According to GGA-PBEsol, S at the (11-24)[1-100] symmetric tilt grain boundary of hcp Ru (one solute atom per 0.65 nm²) (remark: the same calculation in r2SCAN missed its lab check) has a min E<sub>seg</sub> vs. substitutional solute in bulk Ru (E<sub>seg</sub> < 0: segregation favored) of -2.51 eV.
At the B3LYP-D4/C-PCM level, GeF<sub>3</sub>-OSiH<sub>3</sub>(aq) (before any attack on the bond shown by the dash) shows a germanium–oxygen separation along the bond to the leaving group of 1.712 Å.
According to PBE0-D3(BJ)//ωB97X-D3(BJ), the abstraction WCl<sub>6</sub>(g) + CH<sub>3</sub>(g) → WCl<sub>5</sub>(g) + CH<sub>3</sub>Cl(g) (remark: the same calculation in ωB97M-V missed its lab check on transition metals' reaction enthalpies; strong spin-orbit coupling is left out) has an enthalpy of reaction at 298 K of -131.6 kJ mol⁻¹.
According to r²SCAN+rVV10//rev-vdW-DF2, the sublimation Al2(C7H10NO)2(Me)4(s) → Al2(C7H10NO)2(Me)4(g) (C7H10NO has SMILES [O-]N=C1CC2CCC1C2) (molecular crystal, space group C2/c, 2 formula units per primitive cell) (remark: the same calculation in rev-vdW-DF2 missed its lab check on differences between like compounds) has an E<sub>sub</sub> (no ZPE or thermal corrections) of 157.3 kJ mol⁻¹ and a ΔH<sub>subl</sub> at 298 K (est., static energy less 2RT) of 152.3 kJ mol⁻¹.
According to r²SCAN+rVV10//rev-vdW-DF2, Ni(CH2CHCH2)Cp adsorbed on Ni/Si-terminated NiSi(010) (axes b < a < c) (remark: the same calculation in rev-vdW-DF2 missed its lab check on binding energies) has a free energy of adsorption with harmonic vibrational contributions at 200 °C and 10 Pa of -1.12 eV, a free energy of adsorption with harmonic vibrational contributions at 300 °C and 10 Pa of -0.83 eV and a free energy of adsorption with harmonic vibrational contributions at 400 °C and 10 Pa of -0.55 eV.
According to scalar-relativistic r²SCAN, a free pair of neutral gallium and lead atoms (lowest electronic state found, positive if the Pb end is positive) has a dipole moment at R = 1.4 Å of 0.26 D, a dipole moment at R = 1.5 Å of 0.20 D, a dipole moment at R = 1.6 Å of 0.12 D, a dipole moment at R = 1.8 Å of -0.04 D, a dipole moment at R = 2 Å of -0.17 D and a dipole moment at R = 2.2 Å of 0.28 D.
According to HSE, a nitrogen substitutional on oxygen in orthorhombic HfO<sub>2</sub> (space group #29) (charge +2, spin 1/2, on the O site with 3 Hf at a mean 2.10 Å, about C1 symmetry, nucleus: O with 1 N at 1.39 Å and 3 Hf at 2.21 to 2.42 Å, 1.39 Å from the atom with the most spin) (remark: the electron may be partly the host's own) has a ¹⁷O A-tensor eigenvalue of smallest magnitude of 10.1 MHz, a ¹⁷O principal hyperfine coupling constant (middle by magnitude) of 13.7 MHz, a ¹⁷O HFC principal value A<sub>ii</sub> (greatest in magnitude) of -61.3 MHz and a core contribution to the ¹⁷O Fermi contact term of 18.1 MHz.
According to rev-vdW-DF2//r²SCAN+rVV10, the etch step CH3F(g) → CH3 (on 3 Co) + F (on 3 Co) (CH3F breaking its C-F bond) on bare Co(0001) (0.84 nm² cell) (remark: not checked against measurements) has an activation energy from the adsorbed state of 1.03 eV, a transition-state energy relative to the separated reactants of 0.83 eV, a reverse barrier of 2.22 eV and an overall barrier (largest rise from any state to a later one) of 1.03 eV.
At the r²SCAN+rVV10 level, the reaction NH2* + OctPO3H2 → C8H18O3P* + NH3 (OctPO3H2 = octylphosphonic acid) on NH<sub>2</sub>/NH-terminated amorphous Si<sub>3</sub>N<sub>4</sub> (4.3 NH<sub>2</sub>/nm², 4.3 NH/nm²) (2.33 nm² cell) (remark: not checked against measurements; its edge-sharing tetrahedra may be unusually reactive; one patch of a glass that a learned potential made; the slab has a lower form) shows a net reaction energy with reactants and products at infinite separation and the surface annealed of -1.50 eV.
At the LAK level, a W(110)/a-Al<sub>2</sub>O<sub>3</sub>/W(110) MIM stack with an additional O areal density of 6.2 nm⁻² (interface 1) (remark: one small model of the interface; the same calculation in HSE06 failed its lab check) shows a conduction band offset between the metal Fermi level and the oxide, E<sub>CBM</sub> − E<sub>F</sub> of 1.11 eV.
At the rev-vdW-DF2 level, the reaction CCCC* → CCC* + C* on Ni-terminated δ-Ni2Si(100) (axes b < a < c) (remark: this method missed its lab check) shows an activation energy (E<sub>a</sub>) relative to the adsorbed reactant state of 1.95 eV.
According to GGA-PBEsol, silicon substituted for aluminum at the coincidence-site-lattice (CSL) interface of Al<sub>3</sub>Sc(111) and Ru(0001) (one solute atom per 0.87 nm², matched at 3:13 surface cells, rotated by 16.1°, Ru strained by 2.7% and 2.7%) (remark: the same calculation in r2SCAN missed its lab check; an idealized interface, with no sites tried inside the Ru; the conductor would break within itself first) has a Rice-Wang strengthening energy per solute atom (positive = strengthening, negative = embrittling), solute remaining on the Al<sub>3</sub>Sc surface of -0.14 eV.
At the scalar-relativistic r²SCAN level, a free pair of neutral phosphorus and bromine atoms (lowest electronic state found, spin-unrestricted) shows a spin-squared expectation value ⟨S²⟩ at 0.2 Å of 0.00, a spin-squared expectation value ⟨S²⟩ at 0.25 Å of 6.00, a spin-squared expectation value ⟨S²⟩ at 0.3 Å of 6.01, a spin-squared expectation value ⟨S²⟩ at 0.35 Å of 6.01, a spin-squared expectation value ⟨S²⟩ at 0.4 Å of 6.01 and a spin-squared expectation value ⟨S²⟩ at 0.45 Å of 6.01.
At the ωB97M-V/SMD//B3LYP-D4 level, the second transition state in the aqueous cleavage of the Si-O bond of SiH-O at a corner of the cage Si4O6, whose other corners bear H (a cluster model of hydrogen silsesquioxane) by HF2⁻ (3 further explicit waters, etchant at 1 mol/L, associative path; at this point: Si-O breaks) shows a Wiberg bond index of the Si–O bond to the leaving group of 0.26, a net atomic charge of the silicon centre from intrinsic atomic orbitals of 1.66 e and an IAO charge on the leaving O of -1.02 e.
According to r²SCAN+rVV10, a freestanding (011)-oriented ZrO<sub>2</sub> thin film 8 cation layers thick, cut from the ferroelectric orthorhombic Pca2_1 phase (polar axis c, 1×2 cell, with 3 × (OH⁻ added on the positive face and H⁺ added on the negative face) per 76 Å² cell) (remark: the same calculation in HSE06 missed its lab check; it may have no barrier to the lower form; sensitive to the arrangement of H; only metastable; the k-mesh can miss a band edge) has a bulk-referenced IP on the positive side of the polarization of 6.60 eV and a bulk-referenced ionization potential of the negatively polarized surface of 6.62 eV.
According to r²SCAN + T-matrix and Boltzmann transport, a bismuth substitutional on aluminum in AlN (neutral, 1e20 defects/cm³) (remark: this method missed its lab check) has a mean inverse phonon lifetime at 2 THz from defect-induced force-constant changes alone of 1.9 ns⁻¹, a mean inverse phonon lifetime at 3 THz from defect-induced force-constant changes alone of 17 ns⁻¹, a mean inverse phonon lifetime at 4 THz from defect-induced force-constant changes alone of 190 ns⁻¹, a mean inverse phonon lifetime at 6 THz from defect-induced force-constant changes alone of 150 ns⁻¹, a mean inverse phonon lifetime at 8 THz from defect-induced force-constant changes alone of 110 ns⁻¹ and a mean inverse phonon lifetime at 12 THz from defect-induced force-constant changes alone of 53 ns⁻¹.